Computed values

| Formula | Space group | Functional | Result |
|---|---|---|---|
| C15Hf16 | R-3m | r2SCAN | volumetric mass density 12.60 g/cc; energy relative to competing phases 4 meV/atom; energy of cohesion 8.03 eV per atom; density of states at the Fermi level 0.16 per eV per atom |
| Ba2HgO6W | I4/m | r2SCAN | volumetric mass density 8.32 g/cc; energy relative to competing phases 39 meV/atom; energy of cohesion 5.36 eV per atom |